Computed values

Compound, Space group, Method, Result
PdZn₄, Cmmm, DFT-r2SCAN, lightness (L*) 86; a* 1; color parameter b* 4; C* (CIELAB color) 5
C₁₀H₁₀Cl₂HgN₆O₂, P1̄, r2SCAN+SOC, r²SCAN energy gap with spin-orbit interaction 2.49 eV
K₃In₃SnBr₈, R3̄m, r2SCAN+rVV10, ΔEf -1.21 eV atom⁻¹
BaMnPtO6, P312, DFT-HSE06, computed band gap 1.24 eV
La4SnBiTe2, P2/m, r2SCAN+rVV10, B0 54 GPa
YNiAuIn, F4̄3m, DFT-r2SCAN, "abs. cross section per particle volume (small sphere in water, 400–700 nm) 28 μm²/μm³; abs. cross section per particle volume (small sphere in water, 700–1350 nm) 5.2 μm²/μm³"
Ba₃BiP, Pnma, r2SCAN+SOC, VB spin splitting 0.00 meV; valence-band spin-splitting coefficient α 0.00 eV Å; magnitude of the conduction-band spin splitting 0.00 meV; conduction-band spin-splitting coefficient α 0.00 eV Å
La₆IrBr₁₀, P1̄, r2SCAN+rVV10 shifted to the HSE06 gap, computed energy difference ΔE (absorption onset minus band gap) 0.09 eV; direct absorption onset at α = 10 μm⁻¹ 1.29 eV; 589 nm absorption coefficient due to k-conserving transitions 12 per μm; maximum theoretical PV efficiency for a 0.5-micrometer-thick absorber (direct absorption only) 13.5 %